Computed values

compound, symmetry, system, method, remark, result
rhombohedral AlGa2B2Sb5, "R3m, No. 160", -, rVV10, -, cell volume per atom 25.7 Å³ per atom
hexagonal tantalum nitride, "P-62m, No. 189", "biaxial ε∥ = +0.8%, (0001) plane", PBEsol, -, frequency of the lowest Γ-point optical mode (negative values denote imaginary frequencies) 146.6 cm-1
cubic Hf4O, "Pm-3m, No. 221", -, r2SCAN, -, resistivity ρ at 300 K 22.0 μΩ·cm
BSeCl, Amm2, -1% uniaxial strain along [010], LDA, -, E(ε) − E(0) 0.157 meV per atom; uniaxial normal stress (compression negative) -0.171 GPa
monoclinic Pb2YSbO6, "C2/m, No. 12", sheared by +3% between the [001] and [010] axes, r2SCAN, without LO-TO splitting, highest phonon wavenumber at q = 0 (without LO–TO splitting) 739 cm-1
tetragonal Ag2KPO4, "I-42m, No. 121", -, SevenNet-l3i5 (machine-learned potential), -, cell volume per atom 15.1 Å³ per atom
monoclinic NaO2Cl, "C2/c, No. 15", -, DD-r²SCANH, -, calculated Eg 6.83 eV
rhombohedral TaLaMg2Se6, "R-3, No. 148", -, GAM, -, electron effective mass m* 0.60 m_e
AcHgO6I, P312, -, r²SCAN+D3(BJ), -, calculated smallest direct gap 2.172 eV
hexagonal CoMn5, "P-62m, No. 189", -, MEAM (force field), -, c44 31.99 GPa; νH 0.378; longitudinal sound speed in the polycrystalline material 5.118 km s⁻¹; polycrystalline transverse sound velocity 2.266 km s⁻¹; elastic Debye temperature θD 331.9 K
monoclinic SnSi2, "C2/m, No. 12", -, r2SCAN, -, polycrystalline transverse sound velocity 3.543 km s⁻¹; elastic Debye temperature θD 402.4 K
tetragonal ScYAs2O8, "I-4m2, No. 119", -, HLE16, -, electron effective mass m* 0.86 m_e
hexagonal CoTiGe, "P-62m, No. 189", "-3.6% [11-20] uniaxial strain, lateral dimensions fixed", PBEsol, without LO-TO splitting, highest phonon wavenumber at q = 0 (without LO–TO splitting) 346 cm-1
MgZn3Se2Te2, P3m1, at 6 GPa, PBEsol, -, calculated smallest direct gap 0.851 eV
BaAu2SnS2Se2, C2, -, PBEsol, -, calculated Eg 0.57 eV
monoclinic AgLuSe2, "P2/m, No. 10", -, HSE06, -, calculated Eg 2.32 eV
tetragonal AlAu5, "P4/mmm, No. 123", in the Pt5Al lattice, r2SCAN, doubtful, free-carrier plasma energy in the c direction 7.348 eV
HfTaMoRu, P4mm, -, PBEsol, -, frequency of the lowest Γ-point optical mode (negative values denote imaginary frequencies) 89.25 cm-1; basal-plane resistivity due to electron-phonon scattering at 300 K 13.44 μΩ·cm; ρph(300 K) along c 18.09 μΩ·cm; EPC constant λ 0.498; electron mean free path λ (300 K) 7.635 nm
tetragonal ZnMgTe2, "P-4m2, No. 115", "biaxial ε∥ = -2.25%, (001) plane", r²SCAN+D4, -, static dielectric constant 8.6
cubic Sn2Pd, "Fm-3m, No. 225", +3% axial strain in the [001] direction, MS0, doubtful, E(ε) − E(0) 5.440 meV per atom
Ga4AsPSb2, I-4, +1% uniaxial strain along [100], B3LYP, -, calculated smallest direct gap 0.913 eV; E(ε) − E(0) 0.629 meV per atom; uniaxial normal stress (compression negative) 0.770 GPa
orthorhombic Ru4Sr2Si2AsP, "Amm2, No. 38", -3% axial strain in the [010] direction, r2SCAN, -, electronic DOS in a window of about ±0.2 eV centered on the Fermi energy 0.445 states/eV per atom; uniaxial normal stress (compression negative) -7.572 GPa
monoclinic HgLiI3, "C2/m, No. 12", -, PET-OMat-S+D3(BJ) (machine-learned potential), -, frequency of the lowest Γ-point optical mode (negative values denote imaginary frequencies) 16.99 cm-1
hexagonal Hf2ZrB6, "P6/mmm, No. 191", -, HSE12s, -, electronic DOS in a window of about ±0.2 eV centered on the Fermi energy 0.081 states/eV per atom